With HSE06, we obtain for triclinic C6H5Cl3KNO5Ru (space group P-1) a calculated electronic band gap of 3.2 eV.
Calculations on cubic Mn3Ga (space group Fm-3m) with r2SCAN yield an elastic shear modulus of 41.6 GPa, a Young modulus of 109 GPa, a ν of 0.31, a ρ of 6.67 g/cm^3, a hydrostatic bulk modulus of 93.0 GPa and a universal anisotropic index of 7.4. When Mn3Ga (tetragonal, I4/mmm) is measured, the density is 7184 kg/m³ (300 K, from X-ray cell).